DFT results

orthorhombic Ta3W (Immm, orthorhombic), single tin impurity atom / DFT (r2SCAN) / dissolution energy of tin: 0.17 eV / dissolution energy of tin at saturation: 0.79 eV / Sn-induced volume change per dopant atom: 5.0 Å3